Computed values

r2SCAN+rVV10 gives a C atom (in C13H17HfO; bonded to 3 H and C; C-C 1.49 Å) of the adsorbed product of the step O-H* + Hf(MeCp)2Me(OMe) → O-Hf(MeCp)2(OMe)* + CH4 on hydroxylated α-Al2O3(0001) (15.3 bridging OH/nm²) (areal coverage of 0.73 per square nanometer) (remark: the product may have lower forms) an internuclear distance of the carbon-hydrogen bond of 1.09 Å and a height above the topmost non-hydrogen atom of the adsorbate-free surface of 4.4 Å.
r2SCAN+rVV10 predicts that a C atom (in a molecule with no bond to the surface; bonded to H, 2 C and Zr; one of 5 alike) of intact adsorbed ZrCp(NMe2)3 on a-SiO2 (4.1 OH/nm²) (areal coverage of 0.69 per square nanometer) (remark: one small patch, and a learned potential made the glass; the surface is metastable, as it has a lower form; at best metastable, as a reacted form is lower) has an internuclear distance of the carbon-hydrogen bond of 1.08 Å, a d_min(C–C) of 1.41 Å, a length of the longest carbon–carbon bond of 1.42 Å, an internuclear distance of the carbon-zirconium bond of 2.52 Å and a height above the topmost non-hydrogen atom of the adsorbate-free surface of 4.0 Å.
r2SCAN+rVV10 predicts that a C atom (in C5H9O2; bonded to 3 H and C; one of 2 alike) of reacted acetylacetone (enol) (turned into C5H9O2 (with H from the slab, on Si)) on H-terminated Si(111) (one H per top-layer Si atom) (areal coverage of 0.87 per square nanometer) (remark: other products may be lower) has an internuclear distance of the carbon-hydrogen bond of 1.09 Å, a bonded C–C distance of 1.52 Å and a height above the topmost non-hydrogen atom of the adsorbate-free surface of 3.5 Å.